First-principles data

r²SCAN+D3(BJ) predicts that CsNaTe (cesium sodium telluride) in P6̄m2, no. 187 has a formation energy per atom of -1.2 eV/atom.
WC predicts that PbMgP₂O₈ in C2/m, no. 12 (remark: doubtful: it includes the strain energy of another functional's geometry) has a formation energy per atom of -2.0 eV/atom.
GGA-PBEsol predicts that intermetallic MoW₃Ir₂Cu₂ in C222, no. 21 has a formation energy per atom of 0.1 eV/atom.
GGA-PBEsol gives NaCsGe₂H₆ in Pm, no. 6 a formation energy per atom of -0.1 eV/atom.